Within r²SCAN+rVV10, ScCBr (C2/m) is found to have a magnetization M of 0.00 μB per atom.
YTl2LiCl6 (Fm-3m) was studied in r²SCAN+rVV10, where its magnetization M equals 0.00 μB per atom.